{"formula": "Ga2O3 with an amorphous structure", "case": "reaction Ga-O + HBr → Ga-Br + H-O of one molecule with one Ga-O bond, at one 1.79 Å bond picked for a low transition state and for a low product, with the attacked Ga bonded to 4 O, and the leaving O to 2 Ga at an angle of 103° to the bond, before the molecule comes", "xc": "r2SCAN+rVV10", "remark": "a learned potential made the glass", "QTAIM charge of the attacked Ga center [e]": 1.90, "Bader effective charge of the departing O atom [e]": -1.23}